Simulation summary

| Crystal | Symmetry | Case | Method | Remark | Result |
|---|---|---|---|---|---|
| amorphous HfO2 on monolayer WS2 | - | O atom (bonded to 2 Hf at 1.97 to 1.98 Å with an angle of 102°; 0.0 Å from the defect's centre; 1.2 Å into the amorphous HfO2 from the interface) at an O dangling bond (backed by two Hf) (charge -1; 1.2 Å into the amorphous HfO2 from the interface) in a stack | HSE06 on HSE06+D3(BJ) geometries | one small model of the interface | intrinsic-atomic-orbital (IAO) charge of O (ground state) -0.78 e |
| cubic W | Im-3m, cubic | argon atoms randomly occupying tungsten lattice sites, defect-to-lattice-site ratio 6.0:100 | r²SCAN on PBEsol geometries | - | rough share of the projected density of states at the Fermi level (on W) 97 %; rough share of the projected density of states at the Fermi level (on Ar) 3 % |
| OH-terminated α-cristobalite SiO2(101) with 4.9 OH nm⁻² as single silanols | - | reaction Al-O-H* + Zr(NMe2)4 → Al-O-Zr(NMe2)3* + HNMe2 (next cycle's ligand exchange; following O-H* + AlMe3 → O-AlMe2* + CH4 and then O-AlMe2* + H2O → O-AlMe(OH)* + CH4 and then O-AlMe(OH)* + H2O → O-Al(OH)2* + CH4; the grafted Al is bonded to one O and one OH of the surface), simulation cell of area 1.63 nm² | HSE06-D3(BJ)//r²SCAN+rVV10 with a ωB97M-V cluster correction | not checked against measurements; other bonds change too; the starting surface has a lower form | reaction energy (from the separated reactants to the separated products) -1.26 eV; reaction energy (from the separated reactants to the adsorbed products, before desorption) -3.12 eV; desorption energy of the gaseous product 1.86 eV |
| bixbyite In2O3 | Ia-3, cubic | Ti–C complex (TiIn–CO), charge +2, spin 1/2, on the In site with 6 O at a mean 2.19 Å, about C1 symmetry, nucleus: In with 5 O at 2.12 to 2.16 Å, 3.46 Å from the atom with the most spin | PBEsol on HSE06 geometries | - | quadrupole coupling eQVzz/h of ¹¹⁵In 231 MHz; net spin on the atom (in its Voronoi cell) 0.007 electrons |
| shorted parallel-plate capacitor made of (0001)-oriented WZ Al0.86Sc0.14N and (111)-oriented, nitrogen-terminated TaN electrodes | - | 8-cation-plane alloy slab with ordered zigzag chains of the minor cation, TaN in the NaCl structure epitaxially strained to the slab, atomically abrupt contacts, no domain walls | HSE06 band edges on the r²SCAN+rVV10 line-up | this method missed its lab check; an electrode reconstructed | electron barrier (interface that the polarization points away from) 2.68 eV; electron barrier (interface that the polarization points toward) 2.63 eV; hole barrier (interface that the polarization points away from) 2.13 eV; hole barrier (interface that the polarization points toward) 2.18 eV |
| In-Ga-Zn oxide (amorphous, 1:1:4 metal atomic ratio) | - | O atom (bonded to 1 Ga and 3 Zn at 1.83 to 2.46 Å), no defects, quench #6 | HSE06 on r²SCAN geometries | such values missed their lab check; a learned potential made the glass | quadrupole coupling C_Q of ¹⁷O 4.41 MHz |
| initially bare Mo(110), then modified (added S: 10.7 per nm²) | - | recoil ejection of S from the surface, kick along the outward normal to the S atom, which has 3 S-Mo bonds to the surface and is outermost, 0.84 nm² cell at 0 K | PBEsol on r²SCAN geometries | the same calculation in r2SCAN missed its lab check on differences between elements' cohesive energies | frozen-atom removal energy (to take neutral S far away with every atom frozen) 5.96 eV |
| 4H-SiC | P63mc, hexagonal | Si monovacancy neighboring vanadium substituting for Si, 4H polytype, q = -2, S = 1/2, Si(h)–Si(k) pair, ≈C1 point group | r²SCAN on HSE06 geometries | the ground state is unsure | net spin on all the C atoms 1.00 electrons; net spin on all the Si atoms 0.03 electrons; net spin on all the V atoms -0.03 electrons |
| bilayer of α-In2Se3-type Ga2Te3 (fourfold side down) on α-In2Se3-type Ga2Te3 (fourfold side up) in AcBbA CbBaC stacking | - | stacking notation starts at the bottom, capitals mark anions | rev-vdW-DF2 with spin-orbit coupling | not checked against measurements; rough, as the gap is nearly or fully closed; a layer's own planes slip at some shifts, so it may keep its form only by symmetry | valence band maximum relative to the vacuum above (at Γ) -5.153 eV; share of the valence band maximum on layer 1 from the bottom 50 %; share of the valence band maximum on layer 2 from the bottom 50 %; conduction band minimum relative to the vacuum above (at M) -5.151 eV; share of the conduction band minimum on layer 1 from the bottom 50 %; share of the conduction band minimum on layer 2 from the bottom 50 % |
| amorphous In-Ga-Zn oxide (In:Ga:Zn = 1:2:1) | - | Ga atom (bonded to 4 O at 1.82 to 1.91 Å), defect-free, quenched sample 5 | HSE06 on r²SCAN geometries | such values missed their lab check; a learned potential made the glass | quadrupole coupling C_Q of ⁷¹Ga 12.3 MHz |
| H2O adsorbed on CH3-precovered Ru(0001) with 6.9 CH3 per nm² | - | A = 1.02 nm² | RPBE//rev-vdW-DF2 | the same calculation in rev-vdW-DF2 missed its lab check on clean surfaces | adsorption energy (negative if bound) 0.16 eV; change in adsorption energy from the clean surface (positive if weaker) 0.33 eV |
| MgZnSe2 | P-4m2 | interstitial Pd, an ordered alloy | r²SCAN+rVV10 with HSE06 band edges | a lower state may be missing | zero phonon line (electron capture at charge +1) 2.13 eV; relaxation energy (electron capture at charge +1) 0.81 eV; emission width at 300 K (electron capture at charge +1) 0.49 eV |
| ZrHfO4 | P21, monoclinic | Be substituting for Hf (BeHf), chemically ordered alloy | hybrid DFT (HSE06) | this charge state isn't settled | distance from the Be atom to its nearest neighbour, O (charge +4) 1.59 Å; displacement of the Be atom from the lattice site (charge +4) 0.85 Å; distance from the Be atom to its nearest neighbour, O (charge +2) 1.67 Å; displacement of the Be atom from the lattice site (charge +2) 0.75 Å; distance from the Be atom to its nearest neighbour, O (charge +1) 1.59 Å; displacement of the Be atom from the lattice site (charge +1) 1.00 Å |
| rhombohedral AlLaO3 | R-3c, rhombohedral | Si substituting for La (SiLa) | DD-RSH-CAM | this method missed its lab check | highest stable charge 1 e; lowest stable charge -1 e |
| CH3CH* fragmentation step giving CH3* + CH* on an Rh(100) slab | - | - | optB88-vdW//rev-vdW-DF2 | not checked against measurements | reaction energy (each species adsorbed separately) -0.43 eV |
| O vacancy with 2 N in place of 2 O beside it near the interface of orthorhombic HfO2(100) on amorphous SiO2 | - | within orthorhombic-phase HfO2 at a distance of 0.3 Å from interface 1 | TASK | one site in one model; the defect moves or rebonds away from this site; includes a wider rearrangement of the stack; the same calculation in HSE06 missed its lab check | transition level above valence band of orthorhombic HfO2 (+3/0) 1.12 eV; transition level above valence band of orthorhombic HfO2 (0/-2) 4.63 eV |
| the gas-phase abstraction Rh(cod)Cp + Br → Rh(cyclo[CH2CH2CHCHCH2CHCHCH])Cp + HBr | - | cod: 1,5-cyclooctadiene | r²SCAN-D4//ωB97X-D3(BJ) | the same calculation in ωB97M-V missed its lab check on transition metals' reaction enthalpies | reaction enthalpy at 298 K -13.1 kJ/mol |
| diffusion of the N vacancy along the Σ13 (510)[001] symmetric tilt grain boundary in rock-salt TiN | - | - | DFT (r2SCAN) | not checked against measurements | segregation energy from the same defect in bulk TiN (negative if bound) -0.09 eV |
| monoclinic HfO2 | P21/c, monoclinic | H–Nb complex (H(i)–Nb(Hf)), charge -1, C1 symmetry, local vibrational mode: the 2nd highest of 3 | PBEsol at r²SCAN's lattice | - | harmonic wavenumber 1207 cm-1 |
| H-covered diamond(111) | - | neutral N atom on C's site, simulation cell of area 0.88 nm² | HSE06-D3(BJ)//r²SCAN+rVV10 | a carrier lies partly on the slab's underside; a state is metallic, and so sensitive to the k-mesh; includes a rearrangement of the surface; its electronic state is in doubt; its k-points omit Γ, so the gap may be too wide | calculated gap of the thin slab with its surface states (with N in the eighth atomic layer) 0.00 eV |
| amorphous In-Zn oxide (In:Zn = 1:1) | - | O atom (neighbours Zn at 1.92 Å (which has 4 O), In at 2.08 Å (5 O), In at 2.10 Å (6 O), Zn at 2.41 Å (5 O)), defect-free, quenched sample 6, rearranged to a lower form, 1 eV broadening, energy scale calibrated to ZnO's measured peak | r²SCAN with a full core hole | such values missed their lab check; a learned potential made the glass | onset of the O K-edge absorption (where the cross-section reaches 0.25 Mb) 531.62 eV; centroid of the O K-edge absorption (over 528 to 548 eV) 538.48 eV; peak energy of the O K-edge absorption (1st of 3 peaks) 534.5 eV; peak energy of the O K-edge absorption (2nd of 3 peaks) 540.6 eV; peak energy of the O K-edge absorption (3rd of 3 peaks) 546.6 eV |
| AlN | - | W substituting for Al (WAl), 1 × 10²⁰ cm⁻³ defects in the +2 charge state, 1 unpaired electron each, excluding scattering by free carriers | r²SCAN + T-matrix and Boltzmann transport | this method missed its lab check on dopants that give free carriers; the defect's scattering is probably a little low; leaves out scattering by the defect's spin or reorientation; the force constants are rough | mean phonon-defect scattering rate from the force-constant change alone (2 THz) 1.5 ns⁻¹; mean phonon-defect scattering rate from the force-constant change alone (3 THz) 13 ns⁻¹; mean phonon-defect scattering rate from the force-constant change alone (4 THz) 130 ns⁻¹; mean phonon-defect scattering rate from the force-constant change alone (6 THz) 110 ns⁻¹; mean phonon-defect scattering rate from the force-constant change alone (8 THz) 93 ns⁻¹; mean phonon-defect scattering rate from the force-constant change alone (12 THz) 97 ns⁻¹ |
| Ni(CH3C(CH2)CH3)Cl adsorbed on Al-terminated Ni2Al3(10-11) | - | - | rev-vdW-DF2 | this method missed its lab check; some starts fell apart, so it may be short-lived | formation energy (against Ni(s), CH4(g), HCl(g) and H2(g)) -0.06 eV |
| aqueous cleavage of the Sn-O bond of Sn(OH)3-OZn(OH)(H2O)2 (a cluster model of an oxide of In, Ga, Zn or Sn, such as IGZO or ITO) by oxalic acid | - | explicit solvation by 3 extra H2O, etchant conc. 1 M, alternate mechanism to the lowest found, via initial addition of the new ligand to the metal | ωB97M-V/C-PCM//B3LYP-D4 | this method missed its lab check; the metal has fewer neighbors than in many solids, so may react far more easily than its film; the metal may hold too few waters; ωB97M-V's barriers on metals are below measured ones; forms with a further bridge, which can be much lower, were left out | Gibbs energy barrier at 25 °C (largest rise from the reactants or any minimum reached first) 49.9 kJ/mol |